## ScSi on Si(001), with segregated O
r2SCAN with HSE06 band edges results
remark: this method failed its lab check
n-type barrier height: 0.27 eV
p-type barrier height: 0.85 eV

## fcc Pd(110)/cubic GaAs(110)
r2SCAN+rVV10 with HSE06 band edges results
remark: this method failed a lab check: a barrier's change between two metals on one substrate
n-type barrier height: 0.74 eV
p-type barrier height: 0.57 eV
lab value: Pd on GaAs: Schottky barrier for electrons 0.92 eV (film, 1e+16 carriers per cm³, effective barrier height, Si-doped n-type epilayer, unbombarded control diodes, ideality factor 1.01-1.02, I-V), Schottky barrier for holes 0.5 eV (single crystal, (100) face, p-type, I-V)

## Au(100)/ML MoSSe (Se side down) contact
r2SCAN+rVV10 with HSE06 band edges results
remark: this method failed a lab check: a barrier's change between two contacts, against spectra
n-type barrier height: 0.947 eV
p-type barrier height: 1.00 eV

## GaN with an a-Si0.9Al0.1O1.95 overlayer
r2SCAN with hybrid band edges results
remark: a learned potential made the glass; this method failed a lab check: barrier for electrons
ΔEc (barrier for electrons): 4.365 eV